DFT results

With r2SCAN with spin–orbit coupling, we obtain for negative charge carriers (e⁻) in Cs2Mg(H2P2O7)2·2H2O (P-1) a Seebeck coefficient at 300 K (doping 1e+18 per cm³) of -405 μV/K, a Seebeck coefficient at 300 K (doping 1e+19 per cm³) of -214 μV/K and a Seebeck coefficient at 300 K (doping 1e+20 per cm³) of -69 μV/K.